InGaZnO4 in the amorphous phase, Zn atom (bonded to 4 O; to 5 O without the defect; 2.16 Å from the defect) at an O vacancy holding one H (charge +1; as H on metal; the missing O was bonded to 1 Ga and 2 Zn; nearest metals Ga at 1.7 Å, Zn at 2.2 Å, Zn at 2.3 Å, Ga at 3.2 Å and Ga at 3.4 Å)
functional: HSE06 on r²SCAN geometries
remark: such values missed their lab check; a learned potential made the glass
⁶⁷Zn quadrupolar coupling constant C_Q: 14.3 MHz